Calculated properties

| Compound | System | Theory | Remark | Transition level above valence band of amorphous Si3N4 (-1/-2) [eV] | Transition level below conduction band of amorphous Si3N4 (-1/-2) [eV] | Transition level above valence band of amorphous SiO2 (-1/-2) [eV] | Transition level below conduction band of amorphous SiO2 (-1/-2) [eV] | Transition level above valence band of amorphous Si3N4 (-2/-3) [eV] | Transition level below conduction band of amorphous Si3N4 (-2/-3) [eV] |
|---|---|---|---|---|---|---|---|---|---|
| an N vacancy near the interface of SiO2 on Si3N4 (model 2) | 6.3 Å into the amorphous Si3N4 from interface 2, at a site bonded to 3 Si | HSE06 | one site in one model; a metastable level; the glass itself may hold the carrier; the defect moves or rebonds away from this site; not converged with the cell's size; this method missed its lab check | 4.23 | 0.22 | 6.83 | 0.64 | 3.96 | 0.48 |